DFT results

HSE06 on r2SCAN geometries predicts that interstitial zirconium atom at a pure-edge Lomer dislocation in Si (Fd3̄m) (Burgers vector 1/2⟨110⟩, line along ⟨110⟩, glide plane (001), core structure: 5/7 ring, one defect per 15.4 Å of line) (remark: the same calculation in r2SCAN missed its lab check; may be much too strong, as the cell's other dislocations add to the shear; the crystal between the cell's cores is strongly sheared) has a binding energy to the dislocation (positive if they attract, Fermi level 0.23 eV above the valence band) of 1.50 eV and a binding energy to the dislocation (positive if they attract, Fermi level 0.93 eV above the valence band) of 2.10 eV.

r2SCAN predicts that N_Se at the Zn core of the 30° Shockley partial dislocation in zinc selenide ZnSe (F4̄3m) (Burgers vector 1/6⟨112⟩, line along ⟨110⟩, glide plane (111), core structure: glide set, unreconstructed, one defect per 16.0 Å of line) (remark: this method missed its lab check in Si; includes the potential of a charged line, which depends on the cell) has a binding energy to the dislocation (positive if they attract, Fermi level 0.57 eV above the valence band) of 0.83 eV and a binding energy to the dislocation (positive if they attract, Fermi level 1.56 eV above the valence band) of 0.83 eV.

r2SCAN predicts that Au on B's site at the As core of the 30° Shockley partial in BAs (F-43m) (Burgers vector 1/6⟨112⟩, line along ⟨110⟩, glide plane (111), core structure: glide set, with its core atoms paired along the line, one defect per 13.5 Å of line) (remark: this method missed its lab check in Si; the clean dislocation would itself be charged) has a binding energy to the dislocation (positive if they attract, Fermi level at mid-gap, charge 0 at the core and -1 in the bulk) of 1.97 eV.

HSE06 on r2SCAN geometries gives substitutional N on the B site at a perfect screw dislocation in BN (F4̄3m) (Burgers vector 1/2⟨110⟩, line along ⟨110⟩, lowest-energy core found, one defect per 10.2 Å of dislocation line) (remark: the same calculation in r2SCAN missed its lab check in Si) a binding energy to the dislocation (positive if they attract, Fermi level 1.71 eV above the valence band) of 3.11 eV and a binding energy to the dislocation (positive if they attract, Fermi level 4.51 eV above the valence band) of 6.45 eV.

dielectric-dependent r2SCAN hybrid on r2SCAN geometries gives Ge_As at the Ga core of the 90° Shockley partial dislocation in gallium arsenide GaAs (F4̄3m) (Burgers vector 1/6⟨112⟩, line along ⟨110⟩, glide plane (111), core structure: glide set, with the double-period reconstruction, one defect per 16.0 Å of line) (remark: the same calculation in r2SCAN missed its lab check in Si; includes the potential of a charged line, which depends on the cell) a binding energy to the dislocation (positive if they attract, Fermi level at mid-gap, charge +1 at the core and -1 in the bulk) of 0.16 eV.

r2SCAN predicts that Bi on Ge's site at the 90° Shockley partial in Ge (Fd-3m) (Burgers vector 1/6⟨112⟩, line along ⟨110⟩, glide plane (111), core structure: glide set, with the double-period reconstruction, one defect per 16.1 Å of line) (remark: this method missed its lab check in Si) has a binding energy to the dislocation (positive if they attract, charge +1) of 0.39 eV.

RPBE on PBEsol geometries gives interstitial He at the dislocation whose line lies at 60° to its 1/2⟨110⟩ Burgers vector in Pt (Fm3̄m) (1/2⟨110⟩(111) slip system, dislocation line along ⟨110⟩, one defect every 8.3 Å along the dislocation) (remark: the same calculation in r2SCAN missed its lab check in other metals) a binding energy to the dislocation (positive if they attract) of 2.33 eV.

HSE06 on r2SCAN geometries predicts that In-site Al in the core of the 90° In-core Shockley partial in indium phosphide InP (F4̄3m) (Burgers vector 1/6⟨112⟩, line along ⟨110⟩, glide plane (111), core structure: glide set, with the double-period reconstruction, one defect per 16.7 Å of line) (remark: the same calculation in r2SCAN missed its lab check in Si) has a binding energy to the dislocation (positive if they attract, charge 0) of 0.17 eV.